Computed values

r2SCAN meta-GGA gives Sc4MnAl3 (Pmmm) a formation energy of -0.38 eV per atom.